Calculated properties

structural model 2 of SiO2 on (110)-oriented Si, Si atom (bonded to 4 O at 1.61 to 1.63 Å; 4.4 Å into the amorphous SiO2 from the interface) in a stack | DFT-HSE06 (remark: one small model of the interface) | IAO partial charge on Si in the ground state: 1.84 e
a-InZnO (In:Zn = 1:3), O atom (bonded to 4 In; 3.81 Å from the defect) at interstitial H (charge -1; as H on metal; nearest metals Zn at 1.6 Å, Zn at 1.9 Å, In at 2.9 Å, Zn at 3.0 Å and Zn at 3.0 Å) | DFT-r2SCAN (remark: not checked against measurements; a learned potential made the glass; usually not the lowest form at this charge; without the cell's charged background, about 0.2 eV higher per unit of positive charge; with the core hole its sign may differ) | O 1s XPS binding energy shift (initial-state approximation) referenced to the mean of all O sites in the defect-free film: -0.10 eV | initial-state O 1s core-level shift (CLS) from the same atom's binding energy in the pristine structure: 0.04 eV
one O atom on free-standing monolayer 1H-MoS2 with O in place of one S of the upper face | HSE06-D3(BJ) on r²SCAN+rVV10 geometries (remark: barely checked against measurements) | binding energy at the most stable site (relative to the free atom, positive if bound): 3.22 eV | energy relative to ½ O2 (at its deepest site): -0.54 eV | energy relative to an adatom on the pristine sheet (at its deepest site): -0.02 eV
α-quartz SiO2 in P3221, F on O's site, net spin 0 μB at charge +1 and 1 μB at charge 0 | DFT-HSE06 (remark: one charge is never the lowest (negative U)) | mass-weighted atomic displacement between the relaxed +1 and 0 charge states: 6.17 amu^½ Å | maximum ionic displacement between the +1 and 0 charge states: 0.94 angstrom
W in Im-3m, Br on W's site | RPBE + defect scattering theory (remark: spin-orbit coupling would change it) | dilute-limit defect resistivity per at.%: 9.69 μΩ cm per at.%
5-layer stack of WSe2 in AbA CaC AbA BaB AbA stacking, registry given bottom first, anions in caps | rev-vdW-DF2 with spin-orbit coupling (remark: not checked against measurements) | V_2 − V_1 (mean electrostatic potential at each layer's atoms, layers numbered from the bottom): 59.7 mV | V_3 − V_2 (mean electrostatic potential at each layer's atoms, layers numbered from the bottom): -50.6 mV | V_4 − V_3 (mean electrostatic potential at each layer's atoms, layers numbered from the bottom): -1.4 mV | V_5 − V_4 (mean electrostatic potential at each layer's atoms, layers numbered from the bottom): -9.3 mV
surface decomposition of SiBrCH3* to SiCH3* + Br* on the Si termination of tetragonal-phase MoSi2(112) | harmonic transition-state theory on r²SCAN+rVV10//rev-vdW-DF2 (remark: the same calculation in rev-vdW-DF2 missed its lab check on barriers; the surface itself rearranges) | log₁₀(k_−1/s⁻¹), reverse step, per site with θ = 1 for each reacting adsorbate, T = 300 °C: 6.4
vacant O site near the boundary between non-crystalline Al2O3 and non-crystalline SiO2, in the amorphous Al2O3, 1.2 Å away from interface 1 | HISS (remark: one site in one model; shallow levels aren't counted; a nearby site is lower; a lower state of another sort isn't counted; includes a wider rearrangement of the stack; a lower structure may be missing) | energetically favored charge state with the Fermi level at the top of the valence band of amorphous Al2O3: 2 e | defect charge state with the Fermi level at the conduction band edge of amorphous Al2O3: 0.00 e
beta-Si3N4 in P6_3/m, Rh_Si, μ_tot(q = +1) = 0 μB, μ_tot(q = 0) = 1 μB | DFT-r2SCAN (remark: such energies were too low in their lab check) | vertical emission energy for radiative electron capture at charge state +1: 3.63 eV | vertical optical ionization energy, electron to the conduction band, initial charge state 0: 4.85 eV | vertical emission energy for recombination of a valence band hole with the defect in charge state 0: 0.14 eV | vertical photoionization energy for hole emission from charge state +1: 1.36 eV
clean Au(111) single-crystal surface, ordered monolayer of the thiol C2H6S (R-SH → RS* + ½ H2, R = ethyl), molecular coverage 3.92 nm⁻², 2 per periodic cell | rev-vdW-DF2 (remark: without the metal adatoms that real thiolates bind; without the herringbone reconstruction) | average number of molecule–surface bonds: 2 per molecule | mean bonding distance between sulfur in the molecule and gold in the surface: 2.48 angstrom
OH⁻ attack on a GeH2(OH)-SiH3 cluster representing SiGe with Ge–Si bond rupture in aqueous medium, 3 additional explicit water molecules, 1 M etchant, associative mechanism | ωB97M-V/C-PCM//B3LYP-D4 (remark: this method missed its lab check) | ΔGRC relative to isolated reactants (T = 25 °C): 10.6 kJ/mol | free energy of TS1 (Ge–O formation with H transfer) relative to the isolated reactants at 25 °C: 36.1 kJ/mol | relative Gibbs energy of intermediate 1 (adduct, 25 °C, separated reactants = 0): 25.4 kJ/mol | Gibbs free energy change ΔG on going from the separated reactants to the second TS (Ge–Si scission) at 25 °C: 79.7 kJ/mol | ΔG of the second intermediate vs. separated reactants (bond broken, new group bound to the center, 25 °C): 68.0 kJ/mol | Gibbs energy ΔG of transition state 3 (hydrogen transfer step) with respect to infinitely separated reactants at 25 °C: 78.9 kJ/mol
V_Pt in free-standing monolayer 1T-PtS2 | DFT-HSE06 (remark: the spin is unsure; may be a broken-symmetry spin state; such sites, shapes and spins missed their lab check) | net spin magnetic moment (q = +2): 0.0 Bohr magnetons